Computed values

short-circuited Ru(0001)/Hf0.5Zr0.5O2(111)/Ru(0001) capacitor with a polar Pca2_1 film, 6 cation planes thick, ordered alloy, hcp Ru strained to fit the film, abrupt single-domain model, polarization counted from cubic fluorite, with Mo in place of the metal of the electrode's first plane at its top interface, polarized toward the top interface, at the interface that the polarization points away from by r2SCAN+rVV10 (remark: not checked against measurements) => number of contacts per unit area between film O and electrode Ru atoms 11.0 per nm², min. contact length (film O to electrode Ru) 1.99 Å, avg. contact length, film O to electrode Ru 2.18 Å, number of contacts per unit area between film Zr and electrode Ru atoms 17.7 per nm², min. contact length (film Zr to electrode Ru) 2.91 Å, avg. contact length, film Zr to electrode Ru 3.41 Å